First-principles data

## Mg₂Hg₄Se₅S (space group P1)
HSE06 hybrid DFT results
calculated band gap: 1.0 eV